DFT results

exchange reaction TaCl₅(g) + BH₃(g) → TaHCl₄(g) + BH₂Cl(g) | ωB97M-V//ωB97X-D3(BJ) (remark: not checked against measurements) | molar reaction enthalpy Δ_rH at T = 298 K: 17.5 kJ/mol | Gibbs free energy of reaction at 100 °C and 1 bar: 6.6 kJ/mol | Gibbs free energy of reaction at 200 °C and 1 bar: 3.6 kJ/mol | Gibbs free energy of reaction at 300 °C and 1 bar: 0.7 kJ/mol | Gibbs free energy of reaction at 400 °C and 1 bar: -2.2 kJ/mol
the gas-phase reaction CH3CCN(CH3)CH3 → CH3N(CH3)CCCH2 + H | CCSD(T)//PBE0-D3(BJ) (remark: not checked against measurements) | enthalpy change for the reaction at 298 K: 369.0 kJ/mol
gas-phase reaction cyclo[CH2CH2CH2CH2CH2CH2] → cyclo[CH2CH2CH2CH2CH2CH] + H | RPBE//PBE0-D3(BJ) | enthalpy change for the reaction at 298 K: 380.1 kJ/mol
the gas-phase reaction Hf(CH3O)(MeCp)2(CH3) → Hf(cyclo[C(CH2)CHCHCHCH])(MeCp)(CH3) + CH3OH | r2SCAN-D4//PBE0-D3(BJ) (remark: not checked against measurements) | enthalpy change for the reaction at 298 K: 236.3 kJ/mol
the gas-phase reaction SiH3OCH(CH3)2 → SiH3OCHCH3 + CH3 | optB88-vdW//PBE0-D3(BJ) (remark: not checked against measurements) | enthalpy change for the reaction at 298 K: 343.6 kJ/mol
gas-phase reaction GeEtCl3 → GeHCl3 + C2H4 | r2SCAN-D4//PBE0-D3(BJ) (remark: not checked against measurements) | ΔH(298 K) of reaction: 148.9 kJ/mol
the gas-phase ligand exchange WOCl4 + Al(N(CH3)2)3 → WO(N(CH3)2)Cl3 + Al(N(CH3)2)2Cl | PW6B95-D3(BJ)//ωB97X-D3(BJ) (remark: not checked against measurements) | molar reaction enthalpy Δ_rH at T = 298 K: -104.8 kJ/mol
gas-phase reaction Ta(OEt)5 + H2S → Ta(OEt)4(SH) + EtOH | PBE0-D3(BJ) (remark: not checked against measurements) | ΔH(298 K) of reaction: 12.6 kJ/mol | reaction entropy at 298 K and 1 bar: 18 J/(mol K)